Computed values

compound  symmetry  case  method  remark  low-frequency dielectric constant  experiment
trigonal magnesium orthosilicate  P-3m1  +2.4% uniaxial strain along [1-100]  r²SCAN  -  8.1  unstrained Mg2SiO4 (forsterite, orthorhombic, Pnma): static permittivity 6.2
tetragonal K2AlInTe4  I-42m  -  r²SCAN  -  9.7  -
rhombohedral GaRhF6  R-3  on the lattice of InRhF6  PBEsol  doubtful  6.7  -
trigonal Cs3ClI2  P-3m1  -  PBEsol  -  5.8  -
hexagonal barium platinate  P6_3mc  -  r²SCAN  -  13.0  -
orthorhombic K3TaS2Se2  Fmm2  on the lattice of Rb3TaS2Se2  PBEsol  -  9.6  -
monoclinic InAlGa2S6  Cm  -  PBEsol  -  14.8  -
monoclinic RbNaMgO2  C2/c  at 15 GPa  PBEsol  -  8.6  -